With PBEsol, we obtain for polar orthorhombic HfO<sub>2</sub> (space group 29) with cation-site Mg at 6.25% and compensating O vacancies on 3.12% of the O sublattice (stress-free, one quasi-random Hf30Mg2O62 cell, uniform polarization reversal through the tetragonal structure) (remark: not checked against measurements; the tetragonal structure is distorted) a transition-state energy for polarization switching, relative to the initial polar state of 44.9 meV per formula unit, an energy of the switched state relative to the initial state, with the dopant sites unchanged of 2.5 meV per formula unit and a spontaneous polarization P<sub>s</sub> (half the switched charge along c) of 47.0 μC/cm2.

With r2SCAN, we obtain for In-doped wurtzite Al<sub>0.75</sub>Sc<sub>0.25</sub>N with In on 16.7% of cation sites (stress-free, one quasi-random Al28Sc12In8N48 cell, lowest unconstrained path found for polarization reversal in 48 formula units) (remark: not checked against measurements) a transition-state energy for polarization switching, relative to the initial polar state of 73.1 meV per formula unit.